First-principles data

* Bi3 In3 S2 Se2 Te5 [Cm]: rVV10 mixing energy relative to Bi<sub>6</sub>S<sub>2</sub>Se<sub>2</sub>Te<sub>5</sub> and In<sub>6</sub>S<sub>2</sub>Se<sub>2</sub>Te<sub>5</sub> in the C2/m structure 10.98 meV per atom